{"formula": "BaSr2Hg3", "sg": "P-3m1", "xc": "GGA-PBEsol", "polycrystalline P-wave velocity [km/s]": 2.582, "speed of sound (shear waves, polycrystal) [km/s]": 1.439, "Debye temperature ΘD from the average sound velocity [K]": 151.0}
{"formula": "In2AlP2As", "sg": "I-4m2", "xc": "LDA", "calculated smallest direct gap [eV]": 0.905}